First-principles data

hybrid DFT (HSE06) gives Au$_{2}$GaAsSe$_{4}$ (I$\bar{4}$, #82) a ρ of 6.824 g/cc, a mean distance to the closest neighbouring atom of 2.504 Å, an a-axis lattice constant of 5.968 Å, a cell length c of 11.68 Å and an average nearest-neighbor distance at the 4-coordinate Au site of 2.613 Å.